First-principles data

formula; case; method; remark; result
the gas-phase protolysis NbH3Cp2 + HI → NbH3CpI + CpH; -; r2SCAN-D4//ωB97X-D3(BJ); the same calculation in ωB97M-V missed its lab check on transition metals' reaction enthalpies; reaction enthalpy at 298 K 81.8 kJ/mol
3C-SiC; C_{Si}–C_{Si} center, charge-state-specific ground-state geometry; DD-r2SCAN; not checked against measurements; "relaxation volume (charge +1, Fermi level at the valence band top) -15.5 Å³; relaxation volume (charge +1, Fermi level at the conduction band bottom) -15.8 Å³; slope of the formation energy with tensile biaxial strain in the (001) plane (charge +1, Fermi level at the valence band top, minimum over orientations) 261 meV/%; slope of the formation energy with tensile biaxial strain in the (001) plane (charge +1, Fermi level at the valence band top, maximum over orientations) 327 meV/%; slope of the formation energy with tensile strain under uniaxial stress along [110] (charge +1, Fermi level at the valence band top, minimum over orientations) 72 meV/%; slope of the formation energy with tensile strain under uniaxial stress along [110] (charge +1, Fermi level at the valence band top, maximum over orientations) 225 meV/%"
the aqueous oxidation of the Si-Ge bond of Si(OH)F2-GeH3 (a cluster model of SiGe) by HO2⁻; 3 further explicit waters, etchant at 1 mol/L, multistep oxidation; B3LYP-D4/C-PCM; "this method missed its lab check; another of the molecules may react from a side branch more easily; rough, as its top isn't a saddle; ωB97M-V's barriers for Ge and SiGe are far above those from measured etch rates"; Gibbs energy rise at 25 °C (between the two points that set ωB97M-V's barrier) 49.2 kJ/mol
bare Cu(100); "C atom (bonded to 3 H and C; one of 2 alike) of intact adsorbed iPrOH, coverage 0.99 per nm²"; r2SCAN ΔSCF on r2SCAN+rVV10 geometries; not checked against measurements; initial-state part of the C 1s shift (relative to C bonded to 3 H and C in gaseous iPrOH, a mean over 2 such atoms, after adding the adsorbate-free surface's work function) 1.34 eV
Al2O3 (amorphous, 7.2 surface OH per nm²); "C atom (bonded to H and 2 C; one of 5 alike) of intact adsorbed SiPh(OMe)3, coverage 0.45 × 10¹⁴ cm⁻²"; PBEsol ΔSCF on r2SCAN+rVV10 geometries; "its lab check passed, but had no case like this; one small patch, and a learned potential made the glass; the surface is metastable, as it has a lower form"; core-level C 1s binding energy (from the vacuum level of the adsorbate-free surface, calibrated to one measured line) 290.25 eV
SiH3CH3 adsorbed on silicon-terminated TaSi2(10-12) after deposition of 11.8 at./nm² of silicon; in-plane cell area 1.53 nm²; rev-vdW-DF2; this method missed its lab check on clean surfaces; adsorption energy (negative if bound) -0.41 eV
reaction Pt(acac)2(g) + 6 HCOOH(g) → Pt(s) + 16 CO(g) + 13 H2(g); acac: acetylacetonate; ωB97M-V with measured sublimation enthalpies; this method missed its lab check; reaction enthalpy at 298 K 12.12 eV
SiCl4 on NiSi2(111) with Si termination and an Ni precoverage of 15.6 per nm²; in-plane cell area 1.15 nm²; rev-vdW-DF2; -; "net Bader charge on the adsorbate -0.05 e; work function change on adsorption -0.77 eV; highest harmonic wavenumber of the adsorbate 579 cm-1"
pristine NiAl(110); ordered monolayer of the carboxylic acid C19H38O2 (R-COOH → RCOO* + ½ H2, R = octadecyl), 1-molecule cell, 4.33 molecules/nm²; rev-vdW-DF2; "this kind of calculation missed its lab check; such tilts were far too large"; tilt of the tails from the surface normal 41 degrees
polar o-HfO2 with 6.25% of the cations replaced by La and 1.56% of the O sites left vacant as compensation; coherent with the (001) plane of the polar phase at +2% biaxial strain, in its own most stable orientation, one SQS supercell (Hf30La2O63); DFT (LDA); not checked against measurements; energy relative to the polar Pca21 film -14.8 meV per formula unit
OH-functionalized Si(111) surface with one group bonded to each top-layer Si; "band of the Mo-Cl stretch of Cl bonded to Mo (mixed with the torsion of OH bonded to Si; skeletal bend at Mo bonded to Cl and three O; one mode per cell) at the reacting site after the step O-H* + MoO2Cl2 → O-MoO2Cl* + HCl, in-plane cell area of 1.2 nm²"; DFT-PBEsol; "an idealized termination; the product may have lower forms"; mean length of the stretching bonds 2.240 Å
the gas-phase dissociative electron attachment e⁻ + YCl2(NMe2) → YCl(NMe2)⁻ + Cl; -; PBE0-D3(BJ)//ωB97X-D3(BJ); not checked against measurements; thermochemical threshold energy at 0 K 4.41 eV